DFT results

| compound | system | theory | remark | result |
|---|---|---|---|---|
| non-crystalline HfO₂ with 6.7 surface OH groups per square nanometer | reaction HfCl4 → HfCl3* + Cl* at a full inhibitor layer of butyltrihydroxysilane (bound by Si(nBu)(OH)3 + OH* → SiC4H11O3* + H2O; 4.2 per nm²), slab cell with a surface area of 1.19 nm² | HSE06-D3(BJ)//r2SCAN+rVV10 | not checked against measurements; one patch of a glass that a learned potential made; the reference layer relaxed to a lower form | ΔE, separated reactants → adsorbed products -0.18 eV |
| W(110) (clean surface) | reaction Hf(NMe2)4 → C8H23HfN4* + H* (by C-H scission; Hf(NMe2)4 = tetrakis(dimethylamido)hafnium) at a full inhibitor layer of phenol (bound by phenol → C6H5O* + ½ H2; 2.7 per nm²), less one molecule per cell,, slab cell with a surface area of 1.48 nm² | rev-vdW-DF2//r2SCAN+rVV10 | not checked against measurements; an unconfirmed saddle; its electronic state is in doubt | apparent barrier (transition state vs. separated reactants) -0.23 eV; ETS − EIS, with the adsorbed state as initial state (IS) 0.65 eV; ΔETS, inhibited minus uninhibited surface, each at its best site 2.81 eV |
| non-crystalline SiO₂ with 4.1 surface OH groups per square nanometer | reaction O-[C3H9Si]* + Ru(acac)3 → O-Ru(acac)2* + [C3H9Si]acac (Ru(acac)3 = tris(acetylacetonato)ruthenium) at a full inhibitor layer of (dimethylamino)trimethylsilane (bound by SiMe3(NMe2) + H* → SiC3H9* + C2H7N; 2.8 per nm²), less one molecule per cell,, 1.45 nm² supercell, gas pressure 10 Pa | transition-state theory on HSE06-D3(BJ)//r2SCAN+rVV10 | not checked against measurements; a higher saddle may lie on the way; crowded by its periodic images; one patch of a glass that a learned potential made; the slab has a lower form; with estimated vibrations | lg(k/s⁻¹) for the reaction starting from the adsorbed state, 250 °C -24.2 |
| pristine (100) surface of TiN | reaction [C6H5N]H* + WOCl4 → [C6H5N]WOCl3* + HCl at a full inhibitor layer of aniline (bound by aniline → C6H6N* + ½ H2; 4.5 per nm²), less one molecule per cell,, slab cell with a surface area of 1.78 nm² | optB88-vdW//r2SCAN+rVV10 | not checked against measurements | ΔE_rxn (separated reactants → separated products) -2.40 eV |